With rev-vdW-DF2//r2SCAN+rVV10, we obtain for the reaction OH* + N2H4 → NHNH2* + H2O (surface group's replacement) on anatase TiO<sub>2</sub>(001) ALD starting surface with 4.7 terminal hydroxyls (OH) per nm² (lateral cell area of 1.28 nm²) (remark: not checked against measurements; a barrierless path may exist) a forward reaction barrier from the adsorbed state of 0.74 eV, a TS energy vs. separated reactants of -0.13 eV, a reverse barrier from the adsorbed products of 0.03 eV and an overall barrier height, largest energy difference between any state and a later, higher one, counting desorption of 1.22 eV.
With rev-vdW-DF2, we obtain for the band of the bend of OH bonded to Si (mixed with the Si-O stretch of OH bonded to Si; motion of the slab's own bonds; 3 modes per cell) at the reacting site before the step O-HfBr3* + H2O → O-HfBr2(OH)* + HBr (earlier: HfBr4 binds at O-H and loses Br as HBr) on α-cristobalite SiO<sub>2</sub>(101) slab bearing 4.9 single silanols (≡Si-OH) per square nanometer of surface (A<sub>cell</sub> = 1.6 nm²) (remark: such values missed their lab check in r2SCAN+rVV10; less sure, as it couples to atoms that were held) an intensity-weighted mean harmonic frequency of 855 cm^-1.
Calculations on N transport along the coincidence interface of Ir(111) with α-Al<sub>2</sub>O<sub>3</sub>(0001), Al-terminated (3:1 supercell match, relative rotation 30°, with the strain (-1.1% and -1.1%) applied to Al<sub>2</sub>O<sub>3</sub>) with r²SCAN (remark: this method missed its lab check; an idealized interface; the cell's two interfaces act on each other across the thin layer) yield an energy of substitutional N relative to the lowest-energy N configuration there of 0.89 eV and an interstitial N energy relative to the most stable N site there of 0.00 eV.
With r2SCAN molecular dynamics, we obtain for one impact of a neutral 25 eV Xe atom on monolayer of MoS2 (incident along the normal, aimed at a point 0.1 Å from the highest Mo atom, on a line that passes 1.77 Å from S at the top and 1.80 Å from S at the top, slab at 0 K, depths below the host's highest atom, negative above it) (remark: one trajectory, not a mean) a depth of the impinging particle after 1.3 fs of simulation time of -3.72 Å, a depth of the impinging particle after 11.6 fs of simulation time of -3.10 Å, a depth of the impinging particle after 22.4 fs of simulation time of -2.45 Å, a depth of the impinging particle after 33.5 fs of simulation time of -1.80 Å, a depth of the impinging particle after 46.4 fs of simulation time of -1.17 Å and a depth of the impinging particle after 69.2 fs of simulation time of -0.48 Å.
Calculations on Al(CH<sub>3</sub>)<sub>3</sub>* + ZrI<sub>4</sub>* → Al(CH<sub>3</sub>)<sub>3</sub>I* + ZrI<sub>3</sub>* on the Al-terminated D023 ZrAl<sub>3</sub>(110) surface with harmonic transition-state theory on r2SCAN+rVV10//rev-vdW-DF2 (remark: the same calculation in rev-vdW-DF2 missed its lab check on barriers; an adsorbate has partly split; close to its periodic image, so may depend on the cell's size; the path's real top is probably higher; only an estimate, as no saddle converged) yield a log₁₀(k_−1/s⁻¹), reverse step, per site with θ = 1 for each reacting adsorbate, T = 300 °C of 1.2.
With r²SCAN, we obtain for substitutional C on the Si site near the SiO<sub>2</sub>/4H-SiC(1-100) interface (within a-SiO<sub>2</sub>, 1.3 Å beyond interface 1, first shell of 4 O) (remark: one site in one model; shallow levels aren't counted) a q (stable for all E<sub>F</sub> in the 4H-SiC gap) of 0.00 e.
Calculations on a Si monovacancy near the interface between HfO<sub>2</sub> and Si(001) (4.6 Å into the Si from interface 2, the lower (001) face of Si against HfO2, at a site bonded to 4 Si) with HSE (remark: one site in one model; a nearby site is lower; a lower state of another sort isn't counted; the defect moves or rebonds away from this site; not converged with the cell's size; this method missed its lab check; includes rebonding) yield an E − E<sub>v</sub> of Si for the vertical 0 → -1 transition of 1.28 eV, a reorganization energy in the final charge state, q = 0 → -1 of 0.36 eV, an E − E<sub>v</sub> of Si for the vertical -1 → 0 transition of 0.44 eV, a reorganization energy in the final charge state, q = -1 → 0 of 0.47 eV and an offset ΔQ of the potential energy minima in the configuration coordinate diagram, 0/-1 of 10.6 amu^½ Å.
With r²SCAN, we obtain for Pd at the coincidence interface of Cu(111) with Ti(0001) (substituting on the most open Cu site, one solute atom per 0.66 nm², matched at 4:3 surface cells, rotated by 30°, Ti strained by -0.6% and -0.6%) (remark: not checked against measurements; an idealized interface, with no sites tried inside the Ti) a ΔE<sub>seg</sub> (bulk Cu substitutional reference, negative = exothermic segregation) of -0.37 eV.
With r²SCAN, we obtain for an O atom (bonded to 2 In and 2 Zn; 3.99 Å from the defect) at interstitial H (charge -1; as a hydroxyl; nearest metals Ga at 2.4 Å, In at 2.5 Å, Ga at 2.5 Å, Zn at 2.6 Å and Zn at 2.6 Å) in amorphous mixed oxide of indium, gallium and zinc in the atomic proportions 5:1:6 (remark: not checked against measurements; a learned potential made the glass; it may ionize in a larger cell; metals trap two of the electrons, and in HSE06 such forms are almost never as stable as charge +1; includes a lasting rearrangement of the glass; without the cell's charged background, about 0.2 eV higher per unit of positive charge; with the core hole its sign may differ) an initial-state oxygen 1s core-electron binding energy minus its mean value in the film without defects of -0.24 eV and an O 1s binding energy shift in the initial-state approximation, relative to the same atom without the defect of -0.26 eV.
Calculations on rock-salt MgO with 1 Cd for Mg in 16 formula units (stress-free, space group Im-3m, pseudocubic axes a ≤ b ≤ c, single domain at 0 K and fixed strain) with LDA (remark: the same calculation in r2SCAN+rVV10 missed its lab check; r2SCAN+rVV10 misses the rise in permittivity seen in real (Be,Mg)O films) yield a mean static relative permittivity of 10.5, a static dielectric constant ε<sub>0</sub> in the a direction of 10.5, a static relative permittivity along the b axis of 10.5 and a static k value in the c direction of 10.5.
With r²SCAN, we obtain for Hf at the Rh(111)/TiN(111) coincidence interface with Ti-terminated TiN (ground-state solute site, one solute per 1.00 nm² of interface, lattice-matched at 16:13 surface cells with a 13.9° twist, TiN strained by -0.4% and -0.4%) (remark: an idealized interface, with no sites tried inside the TiN) a d<sub>min</sub>(Hf-Rh) at the Hf solute of 2.69 Å, a q<sub>Bader</sub> of the Hf solute of 1.76 e, a local magnetic moment of the Hf solute from Hirshfeld analysis of 0.00 Bohr magnetons and a hafnium solute atomic volume from Voronoi analysis of 14.4 Å^3.
Calculations on a vacancy of C next to a vacancy of Si in 4H-SiC [P63mc] (in its lowest form at each charge) with HSE (remark: not checked against measurements) yield a formation energy change ΔE<sub>form</sub> at the VBM for defect charge -1 and a -1.5% hydrostatic change in cell volume of -24 meV, a formation energy change ΔE<sub>form</sub> at the VBM for defect charge -1 and a +1.5% hydrostatic change in cell volume of -1 meV, a change in defect formation energy at -2% biaxial strain in the (001) plane for charge state -1, with the Fermi level at the VBM of -363 meV, a change in defect formation energy at +2% biaxial strain in the (001) plane for charge state -1, with the Fermi level at the VBM of -116 meV, a change in defect formation energy at -1% strain under uniaxial stress along [100] for charge state -1, most favorable orientation, Fermi level at the VBM of -141 meV and a change in defect formation energy at +1% strain under uniaxial stress along [100] for charge state -1, most favorable orientation, Fermi level at the VBM of -73 meV.
Calculations on Bi_4 cluster on uncovered β-Si<sub>3</sub>N<sub>4</sub>(0001) (lowest-energy structure found, unreacted with the surface) with r2SCAN+rVV10 (remark: this method missed its lab check; the surface is metastable, as it has a lower form) yield a binding energy per atom relative to isolated adatoms (positive = bound) of 0.77 eV, an energy to remove one atom from the cluster as an isolated adatom of 0.83 eV, a per-atom atomization energy of the supported cluster, to free atoms and the bare surface of 3.60 eV and an E_2 + E_2 − E<sub>N</sub> (adsorbed clusters, N the total number of atoms) of 0.81 eV.
Calculations on a defect pair of Ge incorporated on the Al sublattice and a vacant N site in wurtzite aluminum nitride [#186] (total magnetic moment 0 μB for q = +2 and 1 μB for q = +1) with r²SCAN yield a generalized coordinate change ΔQ, charge states +2/+1 of 2.64 amu^½ Å and a largest single-atom relaxation between charge states +2 and +1 of 0.35 Å.
Calculations on a shorted capacitor of polar (Pca21) Hf0.5Zr0.5O2 (001) between Si-ended CoSi2(001) electrodes (8 cation planes thick, ordered alloy, fluorite-type CoSi2 strained to fit the film, abrupt single-domain model, polarization counted from cubic fluorite, with 1/2 F added for each outermost cation at its top interface) with LDA on r2SCAN+rVV10 geometries (remark: not checked against measurements; the electrode is strained by up to 5.1%; an electrode reconstructed; such voltages were far off in lab checks, mostly with the wrong sign) yield a (φ<sub>n</sub>^top − φ<sub>n</sub>^bottom)/e at zero displacement field of -0.01 V.
With r2SCAN+rVV10, we obtain for polar orthorhombic (Pca21) HfO2 with Al on 6.25% of the cation sites and V on 6.25% of the cation sites (stress-free, one quasi-random Hf28Al2V2O64 cell, lowest unconstrained path found for polarization reversal in 32 formula units) (remark: not checked against measurements; the path passes a structure below both polar states) a polarization switching barrier of 11.4 meV per formula unit.
With ωB97M-V//r2SCAN+rVV10, we obtain for the reaction Cd(HCOO)* + F* + HCOOH(g) → Cd(HCOO)2* + HF(g) at a top Cd atom (originally bonded to 7 F) on CdF<sub>2</sub>(111) surface (A = 1.50 nm² per surface cell) (remark: not checked against measurements; a state may be metastable) a reaction energy of ligand uptake of -0.27 eV.
With B3LYP-D4/C-PCM, we obtain for the second transition state in the aqueous cleavage of the Ge-O bond of Ge(OH)3-OSiH3 (a cluster model of SiGe's oxide) by HF2⁻ (2 further explicit waters, etchant at 1 mol/L, associative path; at this point: Ge-O breaks and H transfer) a Ge(central)–O(leaving) bond length of 2.392 Å and a magnitude of the imaginary frequency ν‡ of 78 cm^-1.
With ωB97M-V/SMD//B3LYP-D4, we obtain for Ga–Sb bond cleavage in GaCl<sub>2</sub>(H<sub>2</sub>O)-SbH<sub>2</sub> (a cluster model of GaSb) by OH⁻ in aqueous solution (3 additional explicit water molecules, 1 M etchant, hydrolysis) (remark: this method missed its lab check; the change with temperature is unreliable; the metal has fewer neighbors than in many solids, so may react far more easily than its film; the metal may hold too few waters; ωB97M-V's barriers on metals are below measured ones) a Gibbs energy of activation at 80 °C taken as the largest increase from the reactants or any preceding minimum of 99.9 kJ mol⁻¹ and a log10 of the Eyring rate constant per bond (s⁻¹) at 80 °C and 1 M etchant of -1.9.
With DD-PBE0 on HSE06 geometries, we obtain for In on Hf's site in HfO2 [Pca21] (charge -2, spin 1/2, about C1 symmetry, nucleus: Hf with 7 O at 2.03 to 2.29 Å, 3.67 Å from the atom with the most spin) (remark: this charge is never the stable one; the electron may be partly the host's own) a net spin within the atom's Voronoi cell of 0.014 electrons.
Calculations on rhodium silicide [#198] (B20 structure, [111] uniaxial tensile loading, lateral stresses relaxed to zero) with r²SCAN yield a transverse strain ε<sub>⊥</sub> orthogonal to [2-1-1] and the load under an applied tensile strain of 15% of -3.9 %, a transverse strain ε<sub>⊥</sub> orthogonal to [2-1-1] and the load under an applied tensile strain of 17.5% of -4.5 %, a transverse strain ε<sub>⊥</sub> orthogonal to [2-1-1] and the load under an applied tensile strain of 20% of -5.3 %, a transverse strain ε<sub>⊥</sub> orthogonal to [2-1-1] and the load under an applied tensile strain of 22.5% of -6.1 % and a transverse strain ε<sub>⊥</sub> orthogonal to [2-1-1] and the load under an applied tensile strain of 25% of -6.9 %.
With rev-vdW-DF2, we obtain for a bilayer of GaSe-type In2SeTe (Se-In-In-Te from the bottom) midway between AbbA BaaB and AbbA CbbC stacking (stacking sequence read from the bottom up, capital letters denote anions) (remark: not checked against measurements) an electrostatic potential jump from the vacuum below to the vacuum above of 523.2 mV.
Calculations on a Si atom (in Cl3Si; bonded to 3 Cl, and to In of the surface) of the adsorbed product of the step Si2Cl6 → SiCl3* + SiCl3* (SiCl3 = trichlorosilyl) on bare InP(110) (coverage 0.68 per nm²) with r2SCAN+rVV10 (remark: the product may have lower forms) yield a minimum Si–Cl bond length of 2.05 Å, a max. Si-Cl bond distance of 2.14 Å, an interatomic distance of the Si-In bond (adsorbate to substrate) of 2.62 Å and a height above the topmost non-hydrogen atom of the adsorbate-free surface of 2.0 Å.
With G0W0@ωB97X-D3(BJ)//ωB97X-D3(BJ), we obtain for gaseous V(iPr)Cl3 (name: trichloro(isopropyl)vanadium) (remark: not checked against measurements) an electron binding energy of occupied level 13, numbered downward from the highest with degenerate levels taken together of 13.5 eV, an electron binding energy of occupied level 14, numbered downward from the highest with degenerate levels taken together of 13.5 eV, an electron binding energy of occupied level 15, numbered downward from the highest with degenerate levels taken together of 14.4 eV, an electron binding energy of occupied level 16, numbered downward from the highest with degenerate levels taken together of 14.8 eV, an electron binding energy of occupied level 17, numbered downward from the highest with degenerate levels taken together of 14.9 eV and an electron binding energy of occupied level 18, numbered downward from the highest with degenerate levels taken together of 15.7 eV.
Calculations on a Cl atom (bonded to 3 Ag of the surface) of the adsorbed product of the step MoO2Cl2 → MoO2Cl* + Cl* on clean Ag(111) surface (at a coverage of 0.87/nm²) with r2SCAN on r2SCAN+rVV10 geometries (remark: the product may have lower forms) yield a ground-state Bader charge of Cl of -0.55 e, a Bader charge on Cl in the core-hole state, including the charge of the hole of -0.01 e and a Bader electrons gained by the adsorbate upon core-hole creation (overestimates the charge transfer) of 0.54.
Calculations on a defect pair of Ga on a lattice site and S on a lattice site in diamond-cubic germanium (at the measured lattice, charge 0, spin 1/2, about C3v symmetry, nucleus: Ge with 4 Ge at 2.45 to 2.46 Å, 9.78 Å from the atom with the most spin, mean of 3 alike) with DD-PBE0 on HSE06 geometries (remark: the cell is far too small for this state; sensitive to the k-mesh; rough, as it's sensitive to the k-mesh; the isotropic part lacks core polarization) yield an a<sub>iso</sub>(⁷³Ge) of -8.19 MHz and a b(⁷³Ge) (hyperfine tensor with A∥ = a + 2b) of -0.12 MHz.
With RPBE on r2SCAN geometries, we obtain for Sn incorporated on the Zr sublattice in zirconium diboride [#191] (rich limits from the elemental reference phases or the onset of spontaneous vacancy formation, neglecting secondary compound phases) (remark: not checked against measurements; may not be converged with the cell's size) a solution energy of Sn under Zr-rich conditions, relative to bulk Sn of 6.41 eV and a solution energy of Sn under B-rich conditions, relative to bulk Sn of 3.42 eV.
With optB88-vdW//rev-vdW-DF2, we obtain for SiBrI<sub>3</sub>* → SiBrI<sub>2</sub>* + I* on the Mo/Si-terminated (110) surface of tetragonal MoSi<sub>2</sub> (remark: the same calculation in rev-vdW-DF2 missed its lab check; the barrier may be too low, as DFT didn't follow the whole path) an E<sub>a</sub> from the adsorbed reactant of 0.29 eV and an E<sub>a</sub>,app (from the gas-phase reactant) of -2.90 eV.
Calculations on an isolated O atom on unsupported monolayer MoS<sub>2</sub> (1H phase) with one upper-surface S vacancy (where it settles when brought in from above) with r2SCAN+rVV10 yield an ω<sub>max</sub> of the guest (harmonic, fixed sheet) of 531 cm^-1, a 2nd highest harmonic vibrational frequency of the guest (sheet fixed) of 481 cm^-1 and a harmonic wavenumber ν̃ of the 3rd highest guest mode (rigid sheet) of 475 cm^-1.
With ωB97M-V//ωB97X-D3(BJ), we obtain for the gas-phase dissociative electron attachment e⁻ + LaCp2Br → LaCpBr + Cp⁻ (remark: not checked against measurements) a thermodynamic energy threshold E<sub>thr</sub> at 0 K of 2.74 eV.
With optB88-vdW//rev-vdW-DF2, we obtain for NH<sub>3</sub>* → NH<sub>2</sub>* + H* on Rh(111) with 2.5 nm⁻² of preadsorbed N,N'-dimethylacetamidinate (1.57 nm² cell, Me-amd: N,N'-dimethylacetamidinate) (remark: not checked against measurements) a ΔE<sub>r</sub> (each adsorbed species calculated separately) of 0.05 eV.
With ωB97M-V/SMD//B3LYP-D4, we obtain for aqueous-phase silicon–oxygen bond scission by H<sub>3</sub>PO<sub>4</sub> with H<sub>3</sub>O⁺ participation in silicon oxynitride modeled as the Si(NH<sub>2</sub>)<sub>3</sub>-OSiH<sub>3</sub> cluster (1 M pre-complexed etchant, +3 explicit H2O, associative route) (remark: this method missed its lab check) an electronic energy of adduct INT3 minus the sum of the electronic energies of the isolated reactants of -244.9 kJ mol⁻¹, an electronic energy of the fourth transition state relative to the separated reactants (Si-O breaks and H transfer) of -168.4 kJ/mol and a ΔE<sub>el</sub>(separated reactants → product complex) of -184.9 kJ mol⁻¹.